Simulation summary

When Sn on Hf's site next to interstitial H in monoclinic HfO2 [P21/c] (net spin 1 μB at charge 0 and 0 μB at charge -1, in a metastable form at charge -1) is calculated with HISS (remark: one charge is never the lowest (negative U); the host also self-traps holes; such values missed their lab check), the vertical emission energy if radiative (hole capture at charge -1) is 3.41 eV and the vertical photoionization energy (hole release from charge 0) is 6.01 eV.

We ran r2SCAN molecular dynamics on one impact of a neutral 5 eV H atom on Si(100)-(2×1), with one F on each dimer atom (incident along the normal, aimed at a point 0.1 Å from the highest Si atom, on a line that passes 0.59 Å from F 1.5 Å above the top and 0.10 Å from Si at the top, slab at 0 K, depths below the host's highest atom, negative above it) (remark: the total energy wasn't well conserved; one trajectory, not a mean) and found that its kinetic energy of the slab (at 127 fs) is 0.42 eV.

We ran rev-vdW-DF2 on r2SCAN+rVV10 geometries on the reaction Si-O + H2S → Si-SH + H-O of one molecule with one Si-O bond in amorphous Si₄₂C₁₀O₆₄ cell representing H-free SiOC with 9 at.% C (averaged over 3 representative bonds) (remark: barely checked against measurements; the glass is a bond-switching model; probably about 0.2 eV too low, to judge by coupled cluster on molecules; at some sites a higher saddle may lie on the way) and found that its transition-state energy (relative to the free gas and the empty glass) is 2.37 eV and its activation barrier (from the molecule's lowest state beside the bond) is 2.83 eV.

When the aqueous Sc(OH)₂(H₂O)-OSc(OH)₂(H₂O) + H₃PO₄ reaction (Sc–O cleavage, Sc₂O₃ cluster model) (3 extra explicit H2O, [etchant] = 1 M, incoming ligand coordinates to the metal first) is calculated with LC-ωPBE-D3(BJ)/SMD//B3LYP-D4 (remark: this method missed its lab check; a structure keeps a stray imaginary mode; includes the metal's uptake of water; the metal may hold too few waters; forms with a further bridge, which can be much lower, were left out), the Gibbs energy of the reactant complex relative to the separated reactants (25 °C) is -114.6 kJ/mol.

We ran rev-vdW-DF2 on an ordered monolayer of the thiol C12H26S (R-SH → RS* + ½ H2, R = dodecyl) on bare Ti(0001) surface (3.85 molecules/nm², 2 per cell) (remark: this kind of calculation missed its lab check; r2SCAN+rVV10's magnetism here may be an artefact; such changes were mostly too negative; without spin, though the layer may be magnetic) and found that its change in work function on coating is -1.75 eV.

When an In atom (bonded to 5 O; 3.07 Å from the defect) at interstitial H (charge -1; as a hydroxyl; nearest metals In at 2.4 Å, Zn at 2.4 Å, In at 2.5 Å, Ga at 2.6 Å and In at 3.1 Å) in amorphous In-Ga-Zn oxide (In:Ga:Zn = 3:2:1) is calculated with HSE06 on r2SCAN geometries (remark: such values missed their lab check, which had only other elements; a learned potential made the glass; metals trap two of the electrons, and in HSE06 such forms are almost never as stable as charge +1), the quadrupole coupling C_Q of ¹¹⁵In is -123 MHz.

We ran HSE06 ΔSCF on r2SCAN geometries on an O atom (neighbours Ga at 1.85 Å (which has 3 O), Ga at 1.86 Å (4 O), Ga at 1.97 Å (5 O); 2.76 Å from the defect) at interstitial H (charge -1; as H on metal; nearest metals Ga at 1.6 Å, In at 2.3 Å, Ga at 3.0 Å, In at 3.1 Å and Ga at 3.2 Å) in amorphous In-Ga oxide (In:Ga = 1:5) (remark: not checked against measurements; a learned potential made the glass; usually not the lowest form at this charge; without the cell's charged background, about 0.2 eV higher per unit of positive charge) and found that its core-level O 1s binding-energy shift (relative to its element's mean in the defect-free film) is 0.18 eV.

When a Ga atom (bonded to 4 O; 3.56 Å from the defect) at interstitial H (charge +1; as a hydroxyl; nearest metals Zn at 2.3 Å, In at 2.6 Å, Ga at 2.8 Å, Zn at 2.9 Å and Ga at 2.9 Å) in amorphous In-Ga-Zn oxide (In:Ga:Zn = 1:3:2) is calculated with HSE06 on r2SCAN geometries (remark: such values missed their lab check; a learned potential made the glass; includes a lasting rearrangement of the glass), the quadrupole coupling C_Q of ⁷¹Ga is 12.2 MHz.

When a parallel bilayer of CdI2-type ZnBr2 on GaSe in AbbA BcA stacking (site letters run upward, cations lowercase and anions uppercase, layers constrained to equal in-plane lattice constants) is calculated with rev-vdW-DF2 with spin-orbit coupling (remark: not checked against measurements), the valence band maximum relative to the vacuum above (at 0.21 of the way from Γ to K) is -5.887 eV, the share of the valence band maximum on layer 1 from the bottom is 94 %, the share of the valence band maximum on layer 2 from the bottom is 6 %, the conduction band minimum relative to the vacuum above (at Γ) is -4.093 eV, the share of the conduction band minimum on layer 1 from the bottom is 74 % and the share of the conduction band minimum on layer 2 from the bottom is 26 %.

When an O atom (in C3H7AlO; bonded to C and Al) of the adsorbed product of the step O-H* + O-AlMe(OiPr)* → (O)2Al(OiPr)* + CH4 (earlier: AlMe2(OiPr) monomer binds at O-H and loses Me as CH4) on hydroxylated (0001) surface of hexagonal La₂O₃ with 10.0 OH groups per nm² (surface coverage 0.83 nm⁻²) is calculated with r2SCAN+rVV10 (remark: one of several forms of this termination; the surface is metastable, as it has a lower form; the product may have lower forms), the bond length O-C is 1.41 Å, the bond length O-Al is 1.74 Å and the height above the adsorbate-free surface's top heavy atom is 1.7 Å.

We ran GGA-PBEsol on the band of the bend of OH bonded to Al and Hf (the higher in wavenumber of 2 such; one mode per cell) at the reacting site after the step O-H* + Hf(NMe2)4 → O-Hf(NMe2)3* + HNMe2 on AlN(101̄0) slab with a single H adsorbed on every top-layer N and a single OH on every top-layer Al (cell area 0.9 nm²) (remark: not checked against measurements; the product may have lower forms) and found that its infrared intensity (per cell, field normal to the surface) is 25 km/mol.

We ran r2SCAN-D4//ωB97X-D3(BJ) on the gas-phase dissociative ionization e⁻ + Mg(SiMe3)2 → Mg(SiMe3)⁺ + SiMe3 + 2 e⁻ (remark: not checked against measurements) and found that its thermochemical threshold energy at 0 K is 7.92 eV.

We ran LC-ωPBE-D3(BJ)/SMD//B3LYP-D4 on the aqueous cleavage of the Si-O bond of Si(OCH3)2(CH=CH2)-OCH3 by acid hydrolysis with H3O⁺ (microsolvated by 3 extra waters, 1 mol/L etchant, associative route, not the most favorable path found) (remark: this method missed its lab check; probably too high, as the hydronium must stay beside the bond) and found that its Gibbs energy barrier at 25 °C (largest rise from the reactants or any minimum reached first) is 82.1 kJ/mol.

When a sulfur–vacancy defect pair (SO–VO) in low quartz (silicon dioxide) (charge +1, spin 1/2, about C1 symmetry, nucleus: S with 2 Si at 2.10 Å, part of the defect, 2.1 Å from the atom with the most spin) is calculated with DD-PBE0 on HSE06 geometries (remark: this charge is never the stable one; the sign means little, as η is near 1), the quadrupole coupling eQVzz/h of ³³S is 22.2 MHz.

When the reaction O-H* + InMe3 → O-InMe2* + CH4 (first ligand exchange) on β-Si₃N₄(0001) with OH at 6.0 × 10¹⁴ cm⁻² and NH at 6.0 × 10¹⁴ cm⁻² (1.50 nm² supercell) is calculated with transition-state theory on HSE06-D3(BJ)//r2SCAN+rVV10 (remark: r2SCAN+rVV10 missed its lab check on barriers), the log10 of the rate of crossing the barrier in s⁻¹ (from the gas at 1 Torr, per free site, 100 °C) is 4.2, the log10 of the rate of crossing the barrier in s⁻¹ (from the gas at 1 Torr, per free site, 200 °C) is 3.5, the log10 of the rate of crossing the barrier in s⁻¹ (from the gas at 1 Torr, per free site, 300 °C) is 3.1, the log10 of the rate of crossing the barrier in s⁻¹ (from the gas at 1 Torr, per free site, 400 °C) is 2.8, the log10 of the rate constant of crossing the barrier in s⁻¹ (from the adsorbed state, 100 °C) is 5.9 and the log10 of the rate constant of crossing the barrier in s⁻¹ (from the adsorbed state, 200 °C) is 7.5.

We ran LAK on r2SCAN geometries on a Ga atom (bonded to 4 O at 1.81 to 1.84 Å) in amorphous indium gallium oxide with an atomic In:Ga ratio of 1:2 (non-defective cell, melt-quench realization 8) (remark: such values missed their lab check; a learned potential made the glass) and found that its quadrupole coupling C_Q of ⁷¹Ga is -10.0 MHz.